Within r2SCAN + a Boltzmann size-effect model, δ′-Al₃Li (space group Pm3̄m) (J ∥ [100] on (001), single crystal, Fuchs-Sondheimer-type diffuse surfaces with p = 0) (remark: not checked against measurements; its bulk resistivity comes from a calculation that missed its lab check) is found to have a resistivity of a 5 nm wide square wire at 295 K of 21.8 micro-ohm cm, a resistivity of a 10 nm wide square wire at 295 K of 13.1 micro-ohm cm and a resistivity of a 20 nm wide square wire at 295 K of 8.65 micro-ohm cm.
Within ωB97X-D3(BJ), gaseous NiOI (name: iodooxonickel) is found to have an ω_harm (mode 1 of 4, numbered by increasing wavenumber) of 83 cm-1, an ω_harm (mode 2 of 4, numbered by increasing wavenumber) of 83 cm-1, an ω_harm (mode 3 of 4, numbered by increasing wavenumber) of 254 cm-1 and an ω_harm (mode 4 of 4, numbered by increasing wavenumber) of 421 cm-1.
the gas-phase dissociation Mg(OMe)⁺ → Mg⁺ + OCH3 was studied in ωB97M-V//ωB97X-D3(BJ) (remark: not checked against measurements), where its 0 K dissociation energy equals 2.64 eV.
Within r2SCAN+rVV10, the etch step (*Si)2(*SiH)SiH + Br2(g) → (*Si)(*SiH)SiHBr + *SiBr (Br2 breaking the Si-Si back bond) on Si(100)-(2×1):H with one H on each dimer atom (1.18 nm^2 surface supercell) is found to have a ZPE contribution to the adsorption energy of the unreacted adsorbed state of 0 eV and a ZPE correction to the reaction energy (separated reactants → product) of 0.03 eV.
Within one-shot HSE06 on r2SCAN+rVV10 orbitals and geometries, the 8-cation-layer α-Al₂O₃(011̄2) slab (corundum, R3̄c) in vacuum (2 adsorbed HF per face per 24 Å² surface unit cell, indices based on a 4.8 × 4.8 × 13.0 Å unit cell) (remark: not checked against measurements) is found to have a γ_surf (mean of both faces, relative to the crystal and free HF at 0 K) of -0.72 J/m^2, an E − E(bulk R3̄c corundum + free HF) at 0 K of -136.6 meV per cation and an adsorption energy per HF relative to the bare film (negative if favorable) of -1.913 eV.
Within r2SCAN+rVV10, HfCl4 adsorbed on a full inhibitor layer of butanal (bound by butanal → C4H7O* + ½ H2; 5.9 per nm²) on pristine Mo(110) (simulation cell cross-section 1.54 nm²) (remark: not checked against measurements) is found to have an adsorption energy for molecular (undissociated) adsorption, negative if favorable of -0.51 eV.
Ta_Ru at the (111) CTB in Ru (space group Fm3̄m) was studied in RPBE on r2SCAN geometries (remark: not checked against measurements), where its segregation energy at the site closest to the fault plane (negative = bound) equals 0.079 eV and its minimum segregation energy among sites near the fault, negative if attractive equals -0.051 eV.
Within r2SCAN with HSE06 band edges, a Mn-for-Zr substitution (Mn_Zr) in ferroelectric orthorhombic ZrO₂ (optimal growth conditions for doping, Mn at -2.88 eV and Zr at -7.88 eV on a chemical-potential scale where the pure elements are 0) (remark: a lower state may be missing; not checked against measurements) is found to have a formation energy at the VBM for charge state +3 of 0.15 eV.